Computed values

With HSE06, we obtain for Ra4PbO5 [I4] a calculated least direct gap of 3.81 eV, a calculated band gap with spin-orbit coupling of 3.47 eV and a calculated least direct gap with spin-orbit coupling of 3.70 eV. Calculations on Rb3La3PaSe8 [R-3m] with HSE06 yield a calculated least direct gap of 2.07 eV. Calculations on HoMoO4F [P21/c] with HSE06 (remark: 4f levels left out) yield a calculated least direct gap of 5.38 eV. With r2SCAN+rVV10, we obtain for BaGdCuSe3 [Cmcm] a calculated least direct gap of 1.49 eV. Calculations on AgIO2F2 [Cmcm] with HSE06 yield a calculated least direct gap of 4.28 eV, a calculated band gap with spin-orbit coupling of 4.08 eV and a calculated least direct gap with spin-orbit coupling of 4.20 eV. Calculations on C11H12OS2 [P-1] with r2SCAN+rVV10 yield a calculated least direct gap of 2.35 eV. Calculations on Ca2PbFeCl8 [P2/m] with HSE06 yield a calculated least direct gap of 3.90 eV and a calculated band gap with spin-orbit coupling of 3.87 eV. Calculations on CsBaVS4 [Pnma] with HSE06 yield a calculated least direct gap of 2.41 eV and a calculated band gap with spin-orbit coupling of 2.41 eV.